{"formula": "Zr3TiAs2P2", "sg": "P3m1", "xc": "r²SCAN", "mean interband ε2 from 800 to 2500 nm": 35}
{"formula": "trigonal Nb2UK3O9", "sg": "P-3m1", "xc": "r2SCAN+U", "mean electron effective mass [m_e]": 1.20}
{"formula": "Ca3AlSi3", "sg": "C2/m", "xc": "r²SCAN", "volume [Å³/atom]": 22.6}
{"formula": "La3Sb2Te", "sg": "Immm", "xc": "r2SCAN+rVV10", "volume [Å³/atom]": 34.4}
{"formula": "monoclinic Np2AcK3Se6", "sg": "C2/m", "xc": "r2SCAN+rVV10", "mean electron effective mass [m_e]": 0.61}
{"formula": "monoclinic CeCoP2O8", "sg": "C2/m", "xc": "r2SCAN+U", "electron density of states mass [m_e]": 32, "effective density of conduction states at 300 K [per cm³]": 4.5e+21, "distance to the next conduction band of its spin [eV]": 0.00, "hole mass [m_e]": 9.0, "hole density of states mass [m_e]": 9.1, "effective density of valence states at 300 K [per cm³]": 6.9e+20}
{"formula": "orthorhombic Bi3Sn2In2", "sg": "Cmmm", "xc": "r2SCAN+rVV10", "formation energy [eV/atom]": 0.08}
{"formula": "cubic Sn7Ca", "sg": "Fm-3m", "xc": "r²SCAN", "absorption of a small sphere in water (400 to 700 nm) [μm²/μm³]": 5.4, "absorption of a small sphere in water (700 to 1350 nm) [μm²/μm³]": 1.1}
{"formula": "Zr6NiZn2", "sg": "P-62m", "xc": "r²SCAN", "interband ε2 (0.5 eV)": 94, "interband ε2 (0.75 eV)": 50, "interband ε2 (1 eV)": 34, "interband ε2 (1.25 eV)": 26, "interband ε2 (1.5 eV)": 24, "interband ε2 (2 eV)": 25}
{"formula": "hexagonal In3RuSc2", "sg": "P6_3/mmc", "xc": "r²SCAN", "interband ε2 (0.5 eV)": 43, "interband ε2 (0.75 eV)": 32, "interband ε2 (1 eV)": 38, "interband ε2 (1.25 eV)": 32, "interband ε2 (1.5 eV)": 28, "interband ε2 (2 eV)": 21}
{"formula": "trigonal TiSc3C2Se2", "sg": "P3m1", "xc": "r²SCAN", "shear modulus [GPa]": 96.8, "Young's modulus [GPa]": 234, "Poisson ratio": 0.21, "density [g/cm³]": 4.87, "hydrostatic bulk modulus [GPa]": 134, "universal anisotropy index": 0.01}
{"formula": "trigonal Al3Be8Tc", "sg": "P3m1", "xc": "r²SCAN", "wavelength (dip in reflectance) [nm]": 400, "reflectance (dip in reflectance) [%]": 51}